Sn4Ge2S3Te3 (P2/m), at 6 GPa
functional: vdW-DF3-opt2
average volume per atom: 24.4 Å^3/atom

SnSi8C (R3m)
functional: PET-OMat-S (machine-learned potential)
K_0: 81 GPa

MoRuCoAl9 (R3)
functional: PET-OMat-S (machine-learned potential)
C44: 69.95 GPa
Poisson's ratio (Voigt–Reuss–Hill average): 0.388
longitudinal wave speed c_L in a polycrystal: 6.110 km s⁻¹
isotropic aggregate V_S: 2.617 km s⁻¹
θ_D from elastic constants: 359.4 K

Mo3As (Pm-3n)
functional: rSCAN
theoretical band gap: 0.00 eV

Hf2TaS5Te (P3m1)
functional: r2SCAN+rVV10
C33: 40.14 GPa
C44: 11.67 GPa
Poisson's ratio (Voigt–Reuss–Hill average): 0.228

CsRb3Gd4Te8 (R-3m)
functional: PBEsol
average volume per atom: 37.2 Å^3/atom

KInSe2 (R-3m), keeping the AgInSe2 lattice
functional: PBEsol
shear modulus (VRH average): 30.67 GPa
E_Hill: 83.30 GPa
C11: 142.7 GPa
C12: 74.34 GPa
C13: 88.57 GPa

Co3Ga2Al (I4/mmm), I4/mmm order with 56% unlike pairs
functional: SevenNet-0 (machine-learned potential)
E_form: -0.42 eV atom⁻¹

TiPtSe2Te2 (P3m1), +1.5% uniaxial strain along [1-100]
functional: r2SCAN+D3(BJ)
length of lattice vector a: 3.819 Å
unit-cell parameter c: 11.80 Å
crystallographic density D_x: 7.374 g/cm3
average nearest-neighbor distance: 2.609 Å
minimum distance from Ti to its nearest neighbors: 2.561 Å
longest Ti bond length in the first coordination shell: 2.810 Å

Mo5Ir3Ni2 (Cm), external pressure of 10 GPa
functional: HSE12s
average volume per atom: 13.4 Å^3/atom

FeC4O4 (Ibam), +2% uniaxial deformation along [100]
functional: r2SCAN0
theoretical lowest direct bandgap: 4.252 eV

LiNbIrAl (F-43m)
functional: PBEsol+DMFT
theoretical band gap: 0.00 eV